Simulation summary

Q: What does DFT-PBEsol give for Fe5B2 (C2/c)?
A: The mean radius of the first coordination shell around the iron site is 2.061 Å.